First-principles data

r2SCAN predicts that Ti$_4$Ru$_5$Ga (P4/mmm) has an enthalpy of formation of -0.79 eV/atom. AM05 gives Hf3W3C4Si2 (P3m1) (remark: doubtful: it includes the strain energy of another functional's geometry) an enthalpy of formation of -0.43 eV/atom. optPBE-vdW predicts that HfNb$_2$VC$_4$ (I4/mmm) (remark: doubtful: it includes the strain energy of another functional's geometry) has an enthalpy of formation of -0.67 eV/atom. rVV10 predicts that Ta10IrPd (P-1) (remark: doubtful: it includes the strain energy of another functional's geometry) has an enthalpy of formation of -0.18 eV/atom. AM05 gives Si$_{13}$C (Imm2) an enthalpy of formation of 0.09 eV/atom. r2SCAN gives MgPb$_3$S$_4$ (R-3m) an enthalpy of formation of -0.89 eV/atom. LDA predicts that La$_3$Al$_2$Ge$_4$ (C2/m) (remark: doubtful: it includes the strain energy of another functional's geometry) has an enthalpy of formation of -0.69 eV/atom. MACE-MPA-0 (machine-learned potential) predicts that V3TeSe5 (Cm) (remark: doubtful: it includes the strain energy of another functional's geometry) has an enthalpy of formation of -0.64 eV/atom. PBEsol gives TiAl3Ir4Co16 (P-43m) an enthalpy of formation of -0.11 eV/atom. HSE06 predicts that Ca$_3$WN$_3$ (P6$_3$/m) (remark: doubtful: it includes the strain energy of another functional's geometry) has an enthalpy of formation of -0.83 eV/atom. r²SCAN+SOC gives Pd8AuIn2 (Immm) (remark: doubtful: it includes the strain energy of another functional's geometry) an enthalpy of formation of -0.31 eV/atom. PBEsol gives Ba2InGaO5 (Ima2) an enthalpy of formation of -2.33 eV/atom. TM gives Ba$_3$Au (Cmcm) (remark: doubtful: it includes the strain energy of another functional's geometry) an enthalpy of formation of -0.28 eV/atom. PBEsol gives Eu$_2$Rh$_2$Al$_8$SiGe$_3$ (I4mm) an enthalpy of formation of -0.62 eV/atom. HSE06 gives a 2D form of CdGeBr$_4$ (C2/m) (number of layers: 1) (remark: doubtful: it includes the strain energy of another functional's geometry) an enthalpy of formation of -0.83 eV/atom. r²SCAN-L gives Mg2CuAl (P63/mmc) (remark: doubtful: it includes the strain energy of another functional's geometry) an enthalpy of formation of -0.09 eV/atom. PBEsol gives Na$_2$CaMgBr$_6$ (R3) an enthalpy of formation of -1.80 eV/atom. PBEsol predicts that Cd$_2$Hg$_3$S$_2$Te$_3$ (R3m) has an enthalpy of formation of -0.27 eV/atom. vdW-DF-cx gives Sn$_3$SbBi$_3$ (P-1) (remark: doubtful: it includes the strain energy of another functional's geometry) an enthalpy of formation of 0.01 eV/atom. PBEsol predicts that Ag$_6$SnSb (P-6m2) has an enthalpy of formation of -0.01 eV/atom. SCAN+rVV10 predicts that Cs$_2$SnBr$_4$I$_2$ (I4/mmm) (remark: doubtful: it includes the strain energy of another functional's geometry) has an enthalpy of formation of -1.48 eV/atom. HSE06 predicts that Ga$_4$GeSb$_2$Te (I-42m) has an enthalpy of formation of -0.25 eV/atom. r2SCAN predicts that Fe4ZnGa (C2/m) has an enthalpy of formation of -0.06 eV/atom. SevenNet-l3i5 (machine-learned potential) predicts that YBiO$_3$ (R-3) has an enthalpy of formation of -2.34 eV/atom.